Formula  Space group  Method  Result
NaLiFe2Si4O12  C2  r2SCAN+U  iron 3d occupation number per atom 5.6; Fe 3d-band center vs. VBM (occupied states) -5.57 eV; silicon 3p occupation number per atom 0.9; Si 3p-band center vs. VBM (occupied states) -4.70 eV; oxygen 2p occupation number per atom 5.2; O 2p-band center vs. VBM (occupied states) -2.87 eV
Rb2YPaSe4  P2/m  r2SCAN+rVV10  rubidium 4p occupation number per atom 6.0; occupied Rb 4p band centre relative to EF -12.74 eV; yttrium 4d occupation number per atom 1.8; protactinium 6d occupation number per atom 2.4; protactinium 5f occupation number per atom 1.9; occupied Pa 5f band centre relative to EF -0.85 eV
Ba6PdAgAu2  R3  r²SCAN  gold 5d occupation number per atom 9.9; occupied Au 5d band centre relative to EF -4.78 eV
HfZr3CN3  Pm-3m  r²SCAN  hafnium 5d occupation number per atom 2.3; occupied Hf 5d band centre relative to EF -4.47 eV; zirconium 4d occupation number per atom 2.5; occupied Zr 4d band centre relative to EF -4.27 eV; carbon 2p occupation number per atom 3.3; occupied C 2p band centre relative to EF -3.74 eV